First-principles data

Ga<sub>2</sub>AlBAs<sub>4</sub> in I-42m was studied in PET-OMAD-S (machine-learned potential), where its stiffness matrix element C44 equals 57.88 GPa, its ν<sub>H</sub> equals 0.246, its theoretical Vickers hardness (H<sub>v</sub>, empirical model) equals 7.118 GPa, its polycrystalline longitudinal sound velocity equals 5.333 km/s, its polycrystalline transverse sound velocity equals 3.095 km/s and its Debye temperature from elastic wave velocities equals 376.0 K.